gas-phase reaction AlH2Cl → AlHCl + H / PBE0-D3(BJ) / r(Al-H), leaving ligand, reactant geometry 1.574 Å / total Mayer-Wiberg bond order to the leaving ligand 0.90 / relaxed stretching force constant of the bond being broken 221 N/m / Q_Bader(L), L = leaving ligand, reactant geometry -0.72 e / vertical bond dissociation energy, electronic energy only 345 kJ/mol
Si0.5Ge0.5(100)-(2×1), with one H on each dimer atom, surface Ge atom (bonded to Si and 3 Ge; 1.2 Å below the surface's top heavy atom; one of 3 alike) / PBEsol ΔSCF on r2SCAN+rVV10 geometries (remark: one random arrangement of the alloy; a 3p hole stands in for the 3d one) / Ge 3d5/2 ionization potential (IP, relative to vacuum, aligned to one experimental line) 33.69 eV / Ge 3d5/2 core-level shift with respect to the substrate line 0.01 eV